Computed values

Crystal	Symmetry	measured	Theory	Result
C₁₀H₁₄B₂Cl₄MnN₂O₄	P1̄, #2	-	HSE06	computed least direct gap 2.62 eV
HgS	Fddd, #70	HgS (α (cinnabar), P3121): formation enthalpy -58.2 kJ/mol (298 K)	r2SCAN+rVV10	energy of formation -0.04 eV per atom
Mg3HfRh4	P4/mmm	-	r²SCAN	mean Bader basin volume (Mg) 5.2 Å³; mean Bader basin volume (Hf) 12.7 Å³; mean Bader basin volume (Rh) 23.5 Å³
Pt₃MgSr₂Si₄	P4̄m2, #115	-	r²SCAN	states at Fermi level with spin-orbit coupling 0.39 per eV per atom